Task: estimate the r2SCAN result for Ca2GaRhO6 (space group P21/c).
Answer: stiffness coefficient c44 98.0 GPa, stiffness coefficient c55 77.2 GPa, stiffness coefficient c66 74.2 GPa, stiffness coefficient c15 -4.7 GPa, stiffness coefficient c25 -6.3 GPa and stiffness coefficient c35 0.4 GPa

Task: estimate the r2SCAN result for PrMg₁₂ (space group I4/mmm, tetragonal).
Answer: mean atoms-in-molecules (AIM) charge on Pr 1.11 e and mean atoms-in-molecules (AIM) charge on Mg 0.61 e

Q: What does r2SCAN give for Sc3RuPd2Ge3 (space group Amm2)?
A: The product of resistivity and electron mean free path along the least favourable axis is 51.4 ×10⁻¹⁶ Ω m².

Task: estimate the r2SCAN result for Rh2Cu (space group P-3m1).
Answer: bulk modulus K 235 GPa